Calculated properties

Within MS1, hexagonal FrInTe2 (space group P63/mmc) is found to have a harmonic mean of the directional hole effective masses of 0.494 m_e.